r2SCAN+SOC predicts that the (100) facet of SrAgAl2Si (space group Imm2, orthorhombic) (slab thickness = 4.2 Å) has a density of states within about 0.2 eV of the Fermi level of 0.420 states/eV per atom.

PBEsol+DMFT predicts that Ti2NbMn3 (space group P4/mmm, tetragonal) has a largest lasting moment of a d shell in the paramagnet of 0.445 μB, a largest instantaneous moment of a d shell of 1.976 μB and a mass enhancement of the quasiparticles of 1.386.

rMS-RPBEl predicts that the neutral Ti_Si defect (site 3 of 3) in Ti4Si3Ge (space group P2/m, monoclinic) (supercell of 32 atoms) has a density of states within about 0.4 eV of the Fermi level of 0.618 states/eV per atom.

BLYP gives the neutral V_F defect (site 2 of 3) in AgRhF5 (space group C2/c, monoclinic) (supercell of 28 atoms) a density of states within about 0.4 eV of the Fermi level of 0.674 states/eV per atom, a spin polarisation near the Fermi level of -28.40 %, a net spin moment of the cell of 2.882 μB and a largest spin moment on one atom of 0.434 μB.

r2SCAN+D3(BJ)-ATM predicts that a sheet of In2Te5 (space group C2/m) (4 layers) has a computed smallest direct gap of 1.340 eV.

mBEEF gives the (110) facet of HfTiTaPd (space group P4mm, tetragonal) (slab thickness = 11.4 Å) a work function of 4.11 eV.

HSE06 hybrid DFT predicts that the neutral C_i defect in Mg2Ir5AlB2 (space group P4/mbm, tetragonal) (supercell of 40 atoms) has a density of states within about 0.4 eV of the Fermi level of 0.169 states/eV per atom.

r2SCAN meta-GGA gives the (001) surface of Nb2Cu (space group P4/nmm) (9.0 Å film) a mean distance to the nearest neighbour of 2.666 Å, a distance between the film's outermost nuclei of 7.000 Å and a shortest distance between two atoms of 2.603 Å.